Calculated properties

| Compound | Space group | Theory | Remark | Formation enthalpy [eV per atom] |
|---|---|---|---|---|
| TaVP2 | No. 5 | PBE | doubtful: it includes the strain energy of another functional's geometry | -0.90 |